First-principles data

clean (110) surface of tungsten, reaction C6H5* + H2O → C6H6 + OH* at a full inhibitor layer of C6H6 (bound by C6H6 → C6H5* + ½ H2; 2.7 per nm²), 1.48 nm² cell, gas at 10 Pa by transition-state theory on r2SCAN+rVV10 (remark: this method missed its lab check on layers' densities and losses; includes a rearrangement of the surface; the loss may only thin the layer) → log10(r$_{net}$ / s⁻¹) per site at 150 °C, competing reactions neglected -2.8, log10(r$_{net}$ / s⁻¹) per site at 250 °C, competing reactions neglected -1.3, log10(r$_{net}$ / s⁻¹) per site at 350 °C, competing reactions neglected -0.2, log10(r$_{net}$ / s⁻¹) per site at 450 °C, competing reactions neglected 0.5
amorphous HfO$_2$ surface with an OH density of 6.7 nm⁻², reaction O-H* + Hf(NMe2)4 → O-Hf(NMe2)3* + HNMe2 (Hf(NMe2)4 = tetrakis(dimethylamido)hafnium) at a full inhibitor layer of octylphosphonic acid (bound by OctPO3H2 + OH* → PC8H17O3* + H* + H2O; 5.0 per nm²), less one molecule per cell,, 1.19 nm² cell, gas at 10 Pa by transition-state theory on r2SCAN+rVV10 (remark: not checked against measurements; from a constrained structure, not a true saddle; one patch of a glass that a learned potential made; the final products' energy is unknown; the reference layer relaxed to a lower form; with estimated vibrations) → log10(r$_{net}$ / s⁻¹) per site at 150 °C, competing reactions neglected -61.5, log10(r$_{net}$ / s⁻¹) per site at 250 °C, competing reactions neglected -50.8, log10(r$_{net}$ / s⁻¹) per site at 350 °C, competing reactions neglected -43.5